Calculated properties

1. CH₃NH₂(ads) → CH₃(ads) + NH₂(ads) on Pt(111): harmonic transition-state theory on rev-vdW-DF2 (remark: this method missed its lab check on barriers) log10 of the forward rate constant in s⁻¹ (200 °C) -9.7, log10 of the forward rate constant in s⁻¹ (300 °C) -5.8, log10 of the forward rate constant in s⁻¹ (400 °C) -3.0, log10 of the backward rate constant in s⁻¹ (300 °C, per site at unit coverages) -3.2, log10 of the reaction probability per collision from the gas (300 °C) -10.7